Computed values

Al2 Se1 Te1, neutral V_Te center in a sheet, periodic cell with 36 atoms by r2SCAN meta-GGA => calculated largest gap near E_F 1.305 eV, calculated ε(lowest unoccupied) − ε(highest occupied) 1.305 eV
Ga4Al3As7 [Cm] by DFT (PBE) => cell length a 17.71 Å, b 4.074 Å, cell length c 9.964 Å
S1 Se3 Te4 Zn8 [I-4m2] by HSE06@PBE => calculated bandgap energy 1.84 eV
InGaN2 [Pmn21], (100) surface, 8.5 Å film by PBE+D3(BJ) => E_vac − E_VBM 5.48 eV
Al3 As1 In2 P4 [Imm2] by HSE06@PBE => calculated minimum vertical band gap 2.192 eV
GeHfSn2Si2N8 [Pm] by DFT (PBEsol) (remark: doubtful) => hole eff. mass (directional harmonic avg.) 1.636 m_e
Al1 In3 N1 P3 [Amm2], neutral V_In center (next to 2 N and 2 P), periodic cell with 32 atoms by AM05 (remark: doubtful: the moment doesn't fit the electron count, so bands are partly filled on this k-mesh) => total spin magnetic moment of the cell 1.349 μ_B, maximum spin magnetic moment on a single atom 0.350 μ_B
Hf3 O8 Si1 [Immm] by r2SCAN meta-GGA => hole eff. mass (directional harmonic avg.) 1.714 m_e, enthalpy of mixing ΔH_mix from the P42/mnm end members SiO2 and HfO2 112.4 meV/atom
Au4Ag [R-3m] by MACE-MPA-0 (machine-learned potential) => min. optical phonon freq. at Γ (imag. as negative) 28.32 cm-1
Bi2Sb4Te9 [Cm], sheet, 1 layer by DFT-LDA => E_vac − E_VBM 5.12 eV
Bi4 S1 Se1 Te4 [C2/m], two-dimensional structure, 1-layer by DFT-LDA => EA 4.51 eV
ReSTe [I-4m2], neutral rhenium antisite on the sulfur site, 24-atom cell, from the pure elements by r2SCAN meta-GGA => formation energy E_f 5.14 eV